Task: estimate the HSE06+D3(BJ) result for trigonal MoNbSSe3 (No. 156).
Answer: density of states within about 0.2 eV of the Fermi level 0.379 states/eV per atom

Task: estimate the HSE12s result for tetragonal LaSc2Cu intermetallic (No. 99) (on the lattice of LaY2Cu).
Answer: density of states within about 0.2 eV of the Fermi level 1.496 states/eV per atom and mean Fermi velocity 1.675 10⁵ m/s

Task: estimate the SCAN result for L21 Co2MnSi (+3% biaxial strain in the (110) plane).
Answer: density of states within about 0.2 eV of the Fermi level 0.302 states/eV per atom, mean Fermi velocity 5.358 10⁵ m/s, spin polarisation near the Fermi level 92.17 % and largest spin moment on one atom 3.195 μB
Experimentally, unstrained Co2MnSi (L21, Fm-3m) has an ordered moment of 3.6 μB (for Mn).

Task: estimate the DFT-PBEsol result for LaMoNAs (P4/nmm).
Answer: density of states within about 0.2 eV of the Fermi level 0.625 states/eV per atom

Q: What does DFT (r2SCAN) give for monoclinic ordered Sn0.5Ge0.5 (No. 12)?
A: The density of states within about 0.2 eV of the Fermi level is 0.015 states/eV per atom.

Q: What does DFT (LDA) give for tetragonal ScHfIr2 intermetallic (No. 123)?
A: The density of states within about 0.2 eV of the Fermi level is 0.424 states/eV per atom and the mean Fermi velocity is 5.466 10⁵ m/s.

Task: estimate the LDA (VWN) result for tetragonal RuNiAgAl2 intermetallic (No. 107) (+2.25% biaxial strain in the (001) plane).
Answer: density of states within about 0.2 eV of the Fermi level 0.414 states/eV per atom

Task: estimate the DFT (r2SCAN) result for cubic LuPdCuSn intermetallic (No. 216).
Answer: density of states within about 0.2 eV of the Fermi level 0.305 states/eV per atom and mean Fermi velocity 6.816 10⁵ m/s

Task: estimate the DFT (r2SCAN) result for orthorhombic MgCuAl intermetallic (No. 63).
Answer: density of states within about 0.2 eV of the Fermi level 0.264 states/eV per atom, Drude plasma energy (mean over directions) 6.389 eV and resistivity times mean free path, ρλ (mean over directions) 12.26 10⁻¹⁶ Ω m²

Task: estimate the DFT (r2SCAN) result for orthorhombic TaRu5 intermetallic (No. 65) (on the lattice of TaNi5).
Answer: density of states within about 0.2 eV of the Fermi level 0.733 states/eV per atom

Task: estimate the MN15-L result for orthorhombic HfAl2 intermetallic (No. 65).
Answer: density of states within about 0.2 eV of the Fermi level 0.288 states/eV per atom

Task: estimate the DFT (LDA) result for orthorhombic Zr4CN3 (No. 47).
Answer: density of states within about 0.2 eV of the Fermi level 0.308 states/eV per atom

Task: estimate the r²SCAN+rVV10 result for cubic NbFe4Au intermetallic (No. 216) (on the lattice of ZrFe4Au).
Answer: density of states within about 0.2 eV of the Fermi level 0.827 states/eV per atom, spin polarisation near the Fermi level -39.63 % and largest spin moment on one atom 2.712 μB

Q: What does PBEsol+SOC give for tetragonal InNdOSe2 (No. 129) (at 1.5 GPa)?
A: The density of states within about 0.2 eV of the Fermi level is 1.198 states/eV per atom, the largest spin moment on one atom is 2.740 μB and the largest orbital moment on one atom, in size is 2.146 μB.

Q: What does vdW-DF-cx give for tetragonal Ir2PtNi intermetallic (No. 119)?
A: The density of states within about 0.2 eV of the Fermi level is 1.175 states/eV per atom and the mean Fermi velocity is 3.413 10⁵ m/s.

Task: estimate the r²SCAN+SOC result for HfCo2Cu (P4/mmm).
Answer: density of states within about 0.2 eV of the Fermi level 0.424 states/eV per atom, largest spin moment on one atom 0.705 μB and largest orbital moment on one atom, in size 0.030 μB

Task: estimate the DFT (LDA) result for rhombohedral PbGe2Si2 (No. 160).
Answer: density of states within about 0.2 eV of the Fermi level 0.086 states/eV per atom

Q: What does r²SCAN+SOC give for η-Sn4Au (No. 68) (-0.8% uniaxial strain along [100])?
A: The density of states within about 0.2 eV of the Fermi level is 0.407 states/eV per atom, the energy relative to the unstrained cell is 0.271 meV/atom and the uniaxial stress, positive in tension is -0.566 GPa.

Task: estimate the DFT-PBEsol result for hexagonal yttrium silver arsenide (YAgAs) (No. 187) (on the lattice of YPdAs).
Answer: density of states within about 0.2 eV of the Fermi level 0.523 states/eV per atom, mean Fermi velocity 4.656 10⁵ m/s, Drude plasma energy (mean over directions) 4.135 eV, Drude plasma energy (in the basal plane) 4.107 eV, Drude plasma energy (along c) 4.190 eV and resistivity times mean free path, ρλ (mean over directions) 14.45 10⁻¹⁶ Ω m²

Task: estimate the DFT-PBEsol result for orthorhombic ordered W0.375Mo0.625 (No. 69).
Answer: density of states within about 0.2 eV of the Fermi level 0.573 states/eV per atom

Q: What does r²SCAN+SOC give for Ca2Rh2Ag (Immm)?
A: The density of states within about 0.2 eV of the Fermi level is 0.745 states/eV per atom.

Q: What does rev-vdW-DF2 give for tetragonal magnesium cobalt germanide (MgCoGe) (No. 129) (-0.75% biaxial strain in the (001) plane)?
A: The density of states within about 0.2 eV of the Fermi level is 0.581 states/eV per atom, the energy relative to the unstrained cell is 0.757 meV/atom and the mean in-plane stress, positive in tension is -1.296 GPa.

Q: What does HISS give for cubic Mo3Ni intermetallic (No. 223)?
A: The density of states within about 0.2 eV of the Fermi level is 0.710 states/eV per atom, the shear modulus (Hill average) is 117.6 GPa, the Young's modulus (Hill average) is 310.9 GPa, the elastic constant C11 is 552.0 GPa, the elastic constant C12 is 161.0 GPa and the elastic constant C44 is 82.57 GPa.

Q: What does DFT-PBEsol give for tetragonal AuInSn intermetallic (No. 129)?
A: The density of states within about 0.2 eV of the Fermi level is 0.371 states/eV per atom, the Drude plasma energy (mean over directions) is 7.631 eV, the Drude plasma energy (in the basal plane) is 8.161 eV, the Drude plasma energy (along c) is 6.440 eV, the resistivity times mean free path, ρλ (mean over directions) is 10.30 10⁻¹⁶ Ω m² and the resistivity times mean free path, ρλ (in the basal plane) is 9.344 10⁻¹⁶ Ω m².